DFT results

According to r²SCAN, tetragonal intermetallic Cr$_{2}$Co$_{3}$Cu (P4/mmm) (remark: doubtful) has a ΔH$_{f}$ of 0.28 eV per atom.

According to vdW-DF-cx, hexagonal intermetallic LuPt$_{5}$ (P6/mmm) has a ΔH$_{f}$ of -0.56 eV per atom.

At the OFR2 level, tetragonal NiAg$_{2}$GeSe$_{4}$ (I$\bar{4}$) (ferromagnetic (110) sheets with alternating magnetization) shows a density of electronic states g(E) within roughly 0.4 eV on either side of the Fermi level of 0.557 states/eV per atom and a largest single-site spin moment (m$_{max}$) of 0.747 μ_B.

At the r²SCAN level, monoclinic HfZr$_{2}$VN$_{4}$ (hafnium zirconium vanadium nitride) (C2) (ferromagnetic (110) sheets with alternating magnetization) shows a mass density of 8.514 g/cm3 and a mean nearest-neighbour distance of 2.226 Å.

At the PET-OMat-S (machine-learned potential) level, monoclinic intermetallic Ni$_{3}$Au$_{3}$Sn$_{2}$ (Pm) shows a Voigt–Reuss–Hill shear modulus of 23.16 GPa, an E$_{Hill}$ of 65.39 GPa, a Voigt-Reuss-Hill Poisson ratio ν$_{VRH}$ of 0.411, a longitudinal acoustic velocity (polycrystalline average) of 3.455 km/s, a polycrystalline shear wave velocity of 1.341 km/s and an elastic-constant Debye temperature T$_{D}$ of 178.9 K.

At the HSE06 level, monoclinic Ga$_{4}$N$_{2}$PAs (Cm) shows a density of electronic states g(E) within roughly 0.2 eV on either side of the Fermi level of 0.058 states/eV per atom.

At the vdW-DF3-opt2 level, cubic intermetallic Ag$_{3}$Hg (Pm$\bar{3}$m) shows a mean atomic volume of 18.2 Å³/atom.

At the GGA-PBEsol level, trigonal AlGa$_{4}$BAs$_{6}$ (P3m1) shows a ΔH$_{f}$ of -0.18 eV per atom.

According to GGA-PBEsol, triclinic sodium dimolybdate (Na$_{2}$Mo$_{2}$O$_{7}$) (P$\bar{1}$) has a ΔH$_{f}$ of -2.05 eV per atom. In experiments on Na2Mo2O7 (Cmce), the formation enthalpy is -2245.1 kJ/mol (298 K).

According to PET-OMat-S (machine-learned potential), hexagonal intermetallic MoAu$_{7}$ (P$\bar{6}$m2) (remark: without LO-TO splitting) has a top zone-centre optical mode of 174 1/cm.

According to r²SCAN, Y4S3O4 (Amm2) has an electron effective mass of 0.37 m_e.

According to revTPSS, orthorhombic ordered In$_{0.8}$Ga$_{0.2}$P$_{0.6}$As$_{0.4}$ (Imm2) has a median optical transition energy of 3.822 eV.

According to HSE12s, RaMnTeO6 (P312) (at 6 GPa) has a largest single-site spin moment (m$_{max}$) of 3.043 μ_B.

According to r²SCAN, Fe3Al2 (Fdd2) (-0.8% biaxial strain in the (010) plane) has a net magnetization of 1.40 μB/atom.

According to N12, hexagonal ordered Ta$_{0.5}$Nb$_{0.5}$B$_{2}$ (P6/mmm) (remark: doubtful) has a density of electronic states g(E) within roughly 0.4 eV on either side of the Fermi level of 0.328 states/eV per atom.

According to rVV10, triclinic C$_{7}$H$_{16}$F$_{3}$NO$_{3}$S (P$\bar{1}$) (under 1 GPa) (remark: doubtful: the cell isn't fully relaxed) has a calculated bandgap energy of 6.04 eV.

At the GGA-PBEsol level, tetragonal InAgSiSe$_{4}$ (I$\bar{4}$) (remark: without LO-TO splitting) shows a top zone-centre optical mode of 407 1/cm.

At the r²SCAN level, tetragonal Ni$_{4}$AgSn$_{2}$Sb (nickel silver tin antimonide) (I4/mmm) (constrained to the Ni$_{4}$InSn$_{2}$Sb lattice) shows a density of electronic states g(E) within roughly 0.2 eV on either side of the Fermi level of 0.668 states/eV per atom.

According to GGA-PBEsol, orthorhombic Ca$_{2}$MoO$_{4}$ (calcium molybdenum oxide) (Cmce) (under 8 GPa) has a density of electronic states g(E) within roughly 0.4 eV on either side of the Fermi level of 0.311 states/eV per atom.

According to GGA-PBEsol, tetragonal intermetallic Ag$_{6}$CdAl (P4/mmm) has a mean atomic volume of 16.8 Å³/atom.

According to PBEsol+D3(BJ), zinc-blende magnesium selenide (shear strain of +2.25% between the [001] and [110] directions) has an electron effective mass of 0.19 m_e.

At the MGGAC level, La2TiN2Se2 (I4/mmm) shows a hole effective mass (harmonic mean over directions) of 0.341 m_e.

At the r2SCAN+D3(BJ) level, monoclinic C$_{4}$H$_{10}$N$_{12}$O$_{8}$ (C2/c) (under 6 GPa) shows a mass density of 2.167 g/cm3, a mean nearest-neighbour distance of 1.169 Å, a shortest O–X distance (X in the first shell) of 0.975 Å, a longest O bond length in the first coordination shell of 1.455 Å and a relative volume change of -18.75 %.

At the HSE06 level, cubic intermetallic TaW$_{2}$Al (Fm$\bar{3}$m) (constrained to the TaW$_{2}$Cu lattice) shows a density of electronic states g(E) within roughly 0.2 eV on either side of the Fermi level of 0.670 states/eV per atom and a mean magnitude of the group velocity on the Fermi surface of 5.775 10⁵ m/s.

According to GGA-PBEsol, tetragonal intermetallic ZrNbPt$_{2}$Pd$_{4}$ (P4/mmm) has a ΔH$_{f}$ of -0.66 eV per atom.

At the GGA-PBEsol level, orthorhombic CaAuGe$_{2}$ (calcium gold germanide) (Cmcm) shows a mean atomic volume of 21.0 Å³/atom.

At the r2SCAN+D3(BJ) level, orthorhombic tin monoxide (SnO) (Pmn2$_{1}$) (shear strain of +4.5% between the [100] and [001] directions) shows a mean nearest-neighbour distance of 2.122 Å, a shortest O–X distance (X in the first shell) of 2.122 Å and a longest O bond length in the first coordination shell of 2.139 Å.

According to vdW-DF3-opt2, KHgCl3 (Pm-3m) has a Voigt-Reuss-Hill Poisson ratio ν$_{VRH}$ of 0.374, a longitudinal acoustic velocity (polycrystalline average) of 3.411 km/s, a polycrystalline shear wave velocity of 1.533 km/s and an elastic-constant Debye temperature T$_{D}$ of 167.3 K.

At the MACE-MPA-0 (machine-learned potential) level, monoclinic ordered Mg$_{0.5}$Hg$_{0.25}$Zn$_{0.25}$Se$_{0.75}$S$_{0.25}$ (Cm) (under 3 GPa) shows a mean atomic volume of 24.7 Å³/atom.

According to PBEsol+DMFT, tetragonal intermetallic TiAu$_{2}$ (I4/mmm) has a largest screened d-shell local moment in the paramagnetic phase of 0.390 μ_B, a maximum instantaneous local moment of a d shell of 1.683 μ_B and a quasiparticle mass enhancement 1/Z of 1.441.

According to PET-OMAD-S (machine-learned potential), orthorhombic ordered Sc$_{3}$Te$_{0.5}$Se$_{0.5}$ (Amm2) (+1% (001) biaxial strain) has an elastic strain energy of 1.695 meV/atom and an average in-plane stress (σ$_{xx}$ + σ$_{yy}$)/2 (tensile > 0) of 1.238 GPa.

According to GGA-PBEsol, C49 hafnium digermanide (under uniaxial strain of -3% in the [100] direction) has a density of electronic states g(E) within roughly 0.2 eV on either side of the Fermi level of 0.277 states/eV per atom, an elastic strain energy of 8.024 meV/atom and a stress along the uniaxial loading direction (positive for tension) of -4.868 GPa.